First-principles data

DD-PBE0 on HSE06 geometries predicts that substitutional mercury in C (carbon) [Fd-3m, cubic] (charge -1, spin 1/2, about C3v symmetry, nucleus: Hg with 4 C at 1.92 to 1.96 Å, part of the defect, 1.96 Å from the atom with the most spin) has a site spin magnetisation (Voronoi-cell integration) of 0.157 electrons.

r2SCAN on HSE06 geometries gives O on P's site next to a vacancy of In in zinc-blende InP [F-43m] (charge -1, spin 1/2, about Cs symmetry, nucleus: P with 4 In at 2.56 to 2.57 Å, 4.05 Å from the atom with the most spin) a site spin magnetisation (Voronoi-cell integration) of 0.041 electrons.

PBEsol on HSE06 geometries predicts that substitutional gold adjacent to substitutional germanium in diamond cubic silicon (charge 0, spin 3/2, about C3v symmetry, nucleus: Si with 3 Si at 2.35 Å and 1 Ge at 2.38 Å, 3.96 Å from the atom with the most spin, mean of 3 alike) (remark: the ground state is unsure) has a site spin magnetisation (Voronoi-cell integration) of 0.046 electrons.

PBEsol on HSE06 geometries predicts that an yttrium substitutional on hafnium adjacent to hydrogen at an interstitial site in hafnon (hafnium silicate) (charge +1, spin 1/2, about C1 symmetry, nucleus: Y with 8 O at 2.14 to 2.63 Å and 1 H at 2.62 Å, part of the defect, 2.63 Å from the atom with the most spin) has a site spin magnetisation (Voronoi-cell integration) of 0.001 electrons.

PBEsol on HSE06 geometries predicts that a lithium substitutional on gallium adjacent to a scandium substitutional on gallium in hexagonal gallium nitride (charge 0, spin 1, about Cs symmetry, nucleus: Sc with 4 N at 2.02 to 2.11 Å, part of the defect, 4.61 Å from the atom with the most spin) has a site spin magnetisation (Voronoi-cell integration) of 0.017 electrons.

HSE06 gives a manganese substitutional on titanium in anatase titanium dioxide [I41/amd, tetragonal] (charge +1, spin 2, about Cs symmetry, nucleus: Ti with 6 O at 1.91 to 1.99 Å, 3.0 Å from the atom with the most spin) (remark: a lower, rearranged state exists; a state with opposed spins is lower; the ground state is unsure) a site spin magnetisation (Voronoi-cell integration) of 0.006 electrons, a s-projected spin magnetization within the atom's PAW sphere of 0.001 electrons, a p contribution to the site's PAW-sphere spin magnetisation of 0.001 electrons and a Nd↑ − Nd↓ in the atom's PAW sphere of 0.005 electrons.

PBEsol on HSE06 geometries gives an aluminum substitutional on silicon adjacent to potassium at an interstitial site in α-quartz silica (charge +1, spin 1/2, about C1 symmetry, nucleus: Si with 4 O at 1.59 to 1.67 Å, 1.67 Å from the atom with the most spin) (remark: HSE06, which gave the structure, may spread the hole too far) a site spin magnetisation (Voronoi-cell integration) of -0.004 electrons.

PBEsol on HSE06 geometries gives Be on Si's site next to vanadium (V, which isn't a vacancy) on Si's site in 4H-SiC [P63mc] (4H polytype, charge -2, spin 1/2, on the hexagonal site of Si and the quasi-cubic site of Si, about Cs symmetry, nucleus: Si with 4 C at 1.85 to 1.89 Å, 3.15 Å from the atom with the most spin, mean of 2 alike) a site spin magnetisation (Voronoi-cell integration) of 0.008 electrons.

r2SCAN on HSE06 geometries gives a niobium substitutional on hafnium adjacent to an oxygen vacancy in m-hafnium oxide (charge -2, spin 1/2, on the O site with 4 Hf at a mean 2.20 Å, about C1 symmetry, nucleus: Hf with 6 O at 2.01 to 2.31 Å, 3.1 Å from the atom with the most spin) a site spin magnetisation (Voronoi-cell integration) of -0.022 electrons.

r2SCAN on HSE06 geometries gives Bi on Ge's site next to a vacancy of Ge in diamond-cubic Ge [Fd-3m] (at the measured lattice, charge 0, spin 1/2, about Cs symmetry, nucleus: Ge with 4 Ge at 2.45 to 2.48 Å, 4.2 Å from the atom with the most spin, mean of 2 alike) (remark: probably depends on the cell's size; sensitive to the k-mesh) a site spin magnetisation (Voronoi-cell integration) of 0.021 electrons.

r2SCAN on HSE06 geometries gives F on O's site next to N on O's site in monoclinic ZrO2 [P21/c] (charge -1, spin 1/2, on the O site with 4 Zr at a mean 2.21 Å and the O site with 3 Zr at a mean 2.09 Å, about C1 symmetry, nucleus: Zr with 7 O at 2.06 to 2.30 Å, 5.7 Å from the atom with the most spin) a site spin magnetisation (Voronoi-cell integration) of 0.013 electrons.

r2SCAN on HSE06 geometries gives Pd on Si's site in zinc-blende SiGe [F-43m] (an ordered alloy, charge +1, spin 1/2, about C3v symmetry, nucleus: Si with 4 Ge at 2.39 to 2.41 Å, 6.19 Å from the atom with the most spin, mean of 3 alike) (remark: sensitive to the k-mesh) a site spin magnetisation (Voronoi-cell integration) of 0.033 electrons.

PBEsol on HSE06 geometries gives a manganese substitutional on silicon in Si2N2O (disilicon dinitride oxide) [Cmc21, orthorhombic] (charge -2, spin 5/2, about C1 symmetry, nucleus: Si with 1 O at 1.56 Å and 3 N at 1.75 Å, 3.13 Å from the atom with the most spin) a site spin magnetisation (Voronoi-cell integration) of 0.017 electrons.

DD-PBE0 on HSE06 geometries predicts that Zn on Sn's site in rutile SnO2 [P42/mnm] (charge +2, spin 2, about C2v symmetry, nucleus: Sn with 6 O at 2.06 to 2.10 Å, 4.24 Å from the atom with the most spin, mean of 4 alike) (remark: a lower, rearranged state exists) has a site spin magnetisation (Voronoi-cell integration) of 0.000 electrons.

r2SCAN on HSE06 geometries gives Si on P's site in zinc-blende GaP [F-43m] (charge 0, spin 1/2, about Cs symmetry, nucleus: Si with 4 Ga at 2.36 to 2.45 Å, part of the defect and with the most spin) (remark: probably depends on the cell's size; sensitive to the k-mesh) a site spin magnetisation (Voronoi-cell integration) of 0.166 electrons.

PBEsol on HSE06 geometries predicts that a silicon substitutional on yttrium adjacent to an yttrium vacancy in cubic yttrium oxide (charge -1, spin 1/2, on the Y site with 6 O at a mean 2.28 Å and the Y site with 6 O at a mean 2.28 Å, about C1 symmetry, nucleus: Y with 6 O at 2.24 to 2.33 Å, 4.96 Å from the atom with the most spin) (remark: this charge is never the stable one) has a site spin magnetisation (Voronoi-cell integration) of 0.003 electrons.

DD-PBE0 on HSE06 geometries gives a lanthanum substitutional on hafnium adjacent to an yttrium substitutional on zirconium in ordered Hf0.5Zr0.5O2 [Pc, monoclinic] (polar orthorhombic phase, Hf and Zr in alternate (001) planes, charge -1, spin 1/2, about C1 symmetry, nucleus: Y with 7 O at 2.16 to 2.37 Å, part of the defect, 6.97 Å from the atom with the most spin) (remark: this charge is never the stable one; the defect's images may have set the spin's place) a site spin magnetisation (Voronoi-cell integration) of 0.000 electrons.

HSE06 predicts that iron at an interstitial site in ZB gallium arsenide (charge +1, spin 3/2, about C3v symmetry, nucleus: Ga with 4 As at 2.39 to 2.50 Å and 1 Fe at 2.62 Å, 2.62 Å from the atom with the most spin) has a site spin magnetisation (Voronoi-cell integration) of -0.001 electrons, a s-projected spin magnetization within the atom's PAW sphere of -0.004 electrons, a p contribution to the site's PAW-sphere spin magnetisation of -0.003 electrons and a Nd↑ − Nd↓ in the atom's PAW sphere of 0.007 electrons.

HSE06 gives an iridium substitutional on silicon in beta-silicon nitride (charge 0, spin 1/2, about Cs symmetry, nucleus: Si with 4 N at 1.69 to 1.74 Å, 3.13 Å from the atom with the most spin, mean of 2 alike) a site spin magnetisation (Voronoi-cell integration) of 0.012 electrons, a s-projected spin magnetization within the atom's PAW sphere of 0.003 electrons, a p contribution to the site's PAW-sphere spin magnetisation of 0.004 electrons and a Nd↑ − Nd↓ in the atom's PAW sphere of 0.004 electrons.

PBEsol on HSE06 geometries gives N on O's site next to Y on Zr's site in ZrSiO4 [I41/amd] (charge 0, spin 1, about Cs symmetry, nucleus: Y with 7 O at 2.20 to 2.38 Å and 1 N at 2.69 Å, part of the defect, 2.69 Å from the atom with the most spin) a site spin magnetisation (Voronoi-cell integration) of 0.014 electrons.

DD-PBE0 on HSE06 geometries predicts that tantalum at an interstitial site in alpha-alumina (charge +1, spin 1, about S6 symmetry, nucleus: Ta with 6 O at 2.15 Å and 2 Al at 2.30 Å, part of the defect and with the most spin) has a site spin magnetisation (Voronoi-cell integration) of 1.327 electrons.

r2SCAN on HSE06 geometries gives Os on Ge's site in rutile GeO2 [P42/mnm] (charge 0, spin 1, about D2h symmetry, nucleus: Os with 6 O at 1.95 to 1.97 Å, part of the defect and with the most spin) a site spin magnetisation (Voronoi-cell integration) of 1.385 electrons.

DD-PBE0 on HSE06 geometries gives a beryllium substitutional on gallium adjacent to an iron substitutional on gallium in β-gallium oxide [C2/m, monoclinic] (charge -1, spin 5/2, on the Ga site with 4 O at a mean 1.84 Å and the Ga site with 6 O at a mean 2.00 Å, about C1 symmetry, nucleus: Fe with 6 O at 1.91 to 2.26 Å, part of the defect and with the most spin) a site spin magnetisation (Voronoi-cell integration) of 4.302 electrons.

HSE06 gives a tungsten substitutional on gallium in InGaZnO4 (IGZO) [P2/m, monoclinic] (Ga and Zn ordered in rows, charge +2, spin 1/2, about Cs symmetry, nucleus: W with 5 O at 1.84 to 2.11 Å, part of the defect and with the most spin) (remark: sensitive to the k-mesh) a site spin magnetisation (Voronoi-cell integration) of 0.721 electrons, a s-projected spin magnetization within the atom's PAW sphere of 0.050 electrons, a p contribution to the site's PAW-sphere spin magnetisation of 0.002 electrons, a Nd↑ − Nd↓ in the atom's PAW sphere of 0.700 electrons and an atomic f spin population ρf (PAW sphere) of 0.001 electrons.